Simulation summary

According to PBEsol, VCrFe4Pt18 in I4/mmm (remark: not the ground state) has a bulk modulus of 262 GPa.
At the PET-OMat-S (machine-learned potential) level, AuCuMg3Y2 in Amm2, orthorhombic shows a bulk modulus of 49 GPa.
At the PET-OMat-S (machine-learned potential) level, HgPbTe2 in P4/mmm, tetragonal shows a bulk modulus of 42 GPa.
According to PBEsol, zirconium disilicide (ZrSi2) in P21/m, monoclinic has a bulk modulus of 135 GPa.
According to SevenNet-l3i5 (machine-learned potential), Hf2N4TiV in R-3m, rhombohedral has a bulk modulus of 255 GPa.
At the r²SCAN level, Sr2NH in P-3m1 shows a bulk modulus of 40 GPa.
At the EAM (force field) level, ordered TaW0.5Mo0.5 in P4/mmm, tetragonal shows a bulk modulus of 229 GPa.
According to PET-MAD-S 1.6 (machine-learned potential), Al3As2GaInP3 in Cm, monoclinic has a bulk modulus of 71 GPa.
At the SevenNet-l3i5+D3(BJ) (machine-learned potential) level, In8S3Se3Te2 in Cm, monoclinic shows a bulk modulus of 25 GPa.
According to PET-OMat-S (machine-learned potential), BaSnRhGe2 in Fmm2 has a bulk modulus of 69 GPa.
According to rigid-ion Morse (force field), GeO8SiZn4 in I-4, tetragonal has a bulk modulus of 137 GPa.
At the MACE-MPA-0 (machine-learned potential) level, Ta3Mn3Co3AlGa2 in Imm2 shows a bulk modulus of 208 GPa.